Simulation summary

Crystal	System	Theory	Remark	Ge-Si distance at the transition state (a bond that the reaction forms) [Å]	H-Si distance at the transition state (a bond that the reaction forms) [Å]	Ge-H distance at the transition state (a bond that the reaction breaks) [Å]	Lower bound on the transition state's imaginary frequency [cm-1]
clean Si0.25Ge0.75(001)-2×1, strained to the lattice of Si (−3.0%)	reaction GeH4(g) → GeH3* + H* (dissociative adsorption) at the two atoms of one dimer (bare Si and bare Si), 2.36 nm² cell	r²SCAN+rVV10	one random arrangement of the alloy; other bonds change too; the saddle covers only part of the step	4.09	1.61	1.93	683